| Formula | Symmetry | System | Functional | Remark | Result |
|---|---|---|---|---|---|
| beta-Ga<sub>2</sub>O<sub>3</sub> | C2/m, monoclinic | vacancy–In complex (VGa–InGa), charge -3, on the Ga site with 4 O at 1.84 to 1.87 Å, the Ga site with 4 O at 1.84 to 1.87 Å, the Ga site with 4 O at 1.84 to 1.87 Å and the Ga site with 6 O at 1.94 to 2.08 Å, atom: O with 3 Ga at 1.98 to 2.02 Å and 1 In at 2.11 Å, 1.9 Å from the defect | r²SCAN ΔSCF | such values missed their lab check | core-level O 1s binding-energy shift (relative to the same site in the perfect crystal) -1.50 eV; core-level O 1s binding-energy shift (relative to the mean over O's sites in the perfect crystal) -1.39 eV; initial-state part of the O 1s shift (relative to the same site in the perfect crystal) -1.51 eV; final-state (screening) part of the O 1s shift (relative to the same site in the perfect crystal) 0.01 eV |
| bare Cu(111) | - | surface Cu atom (bonded to 9 Cu, and to Sb of the adsorbate; level with the adsorbate-free surface's top heavy atom; one of 2 alike) beside intact adsorbed Sb(NMe2)3, coverage 1.14 per nm² | RPBE ΔSCF on r²SCAN+rVV10 geometries | its lab check passed, but had no case like this | core-level Cu 2p3/2 binding energy (from the Fermi level, calibrated to one measured line) 932.79 eV; core-level Cu 2p3/2 binding-energy shift (relative to the substrate's own line) -0.02 eV |
| reaction Rh(CH2CHCHCH2)(Cp)* → Rh(Cp)* + CH2CHCHCH2* on Rh(111) precovered with 1.9 (Cp) per nm² | - | 1.57 nm² cell | harmonic transition-state theory on r²SCAN+rVV10//rev-vdW-DF2 | the same calculation in rev-vdW-DF2 missed its lab check on clean surfaces' barriers; the barrier may be too high, as the path starts above the reactants' lowest state; DFT didn't follow the whole path; the slab's lower magnetic state isn't used; may be too fast, as any rise to the separated fragments isn't counted | log10 of the reaction probability per collision from the gas (300 °C, if the layer doesn't block it) -0.1 |
| half-monolayer O on Mo(110), (2×1) structure with O in threefold-coordinated hollow sites | - | one impact of a neutral 25 eV Ar atom, incident along the normal, aimed at a point 0.1 Å from the highest atom, which is O, on a line that passes 0.10 Å from O 1.1 Å above the top and 1.65 Å from Mo at the top, slab at 0 K, depths below the host's highest atom, negative above it | r²SCAN molecular dynamics | one trajectory, not a mean | depth of the projectile (at 74.2 fs) -1.90 Å; depth of the projectile (at 97.6 fs) -2.52 Å; depth of the projectile (at 121.4 fs) -3.17 Å; depth of the projectile (at 145 fs) -3.82 Å; depth of the projectile (at 169.2 fs) -4.47 Å |
| orthorhombic HfO<sub>2</sub> | Pca2<sub>1</sub>, orthorhombic | O–Ti complex (O<sub>i</sub>–Ti<sub>Hf</sub>), charge +1, spin 1/2, about C1 symmetry, nucleus: O with 3 Hf at 2.06 to 2.14 Å, 2.59 Å from the atom with the most spin | HSE | this charge is never the stable one; the electron may be partly the host's own | net p spin on the atom (in its PAW sphere) 0.018 electrons |
| low-cristobalite SiO<sub>2</sub>(101) (single-silanol coverage: 4.9 nm⁻²) | - | band of the Si-O stretch of OH bonded to Si (mixed with the motion of the slab's own bonds; the higher in wavenumber of 2 such; 3 modes per cell) at the reacting site before the step O-Hf(C5H5)2Cl* + H2O → O-Hf(C5H5)2(OH)* + HCl (earlier: HfCp2Cl2 binds at O-H and loses Cl as HCl), 1.6 nm² cell | r²SCAN+rVV10 | such values missed their lab check in r2SCAN+rVV10 | harmonic wavenumber of the band's lowest mode 943 cm-1; harmonic wavenumber of the band's highest mode 975 cm-1; harmonic wavenumber (as seen by a field normal to the surface) 948 cm-1; harmonic wavenumber (as seen by a field parallel to the surface) 958 cm-1 |
| p(2×2)-O on Ru(0001) at a quarter monolayer in hcp hollows | - | band of the symmetric Ru-C stretch of CH2 bonded to C and two Ru (mixed with the skeletal bend at CH2 bonded to C and two Ru; one mode per cell) at the reacting site after the step ZnEt2 → ZnEt* + Et*, 1.0 nm² cell | r²SCAN+rVV10 | such values missed their lab check in r2SCAN+rVV10; the product may have lower forms | harmonic wavenumber 396 cm-1; harmonic wavenumber with D in place of H 347 cm-1 |
| (Zn, Ti)-codoped w-GaN with Zn on 16.7% and Ti on 16.7% of cation sites | - | (0001) film at +2% biaxial strain, one quasi-random Ga32Zn8Ti8N48 cell, lowest unconstrained path found for polarization reversal in 48 formula units | GGA-PBEsol | not checked against measurements | switching barrier 82.4 meV per formula unit |
| β-Si<sub>3</sub>N<sub>4</sub>(0001) with surface densities of 6.0 nm⁻² for NH<sub>2</sub> and 6.0 nm⁻² for NH | - | band of the antisymmetric Si-N stretch of NH bonded to two Si (one mode per cell) at the reacting site before the step Ru(chd)(CO)3 → Ru(chd)(CO)2* + CO (chd = 1,3-cyclohexadiene), 1.5 nm² cell | GGA-PBEsol | not checked against measurements; less sure, as it couples to atoms that were held; rough, from few k-points | infrared intensity (per cell, summed over both in-plane directions) 430 km/mol |
| gaseous [ZnCl2]2 | - | name: zinc dichloride dimer | r²SCAN-D4//ωB97X-D3(BJ) | not checked against measurements; this method's vertical and adiabatic electronic energies are in an impossible order, so at least one is poor | adiabatic ionization energy 10.50 eV |
| layer of atomic H on the Pd(111) surface | - | 10.1 H atoms/nm² | BEEF-vdW on rescaled rev-vdW-DF2 geometries | the same calculation in rev-vdW-DF2 missed its lab check on pure metals | mean adsorption energy per H atom (H taken from gaseous ½ H2, negative if exothermic) -0.31 eV |
| zircon-type HfSiO<sub>4</sub> | - | Y–N complex (YHf–NO), in its lowest form at each charge | DD-r²SCAN | the pair may not be bound; not checked against measurements | relaxation volume (charge -1, Fermi level at the valence band top) 11.6 Å³; relaxation volume (charge -1, Fermi level at the conduction band bottom) 7.7 Å³ |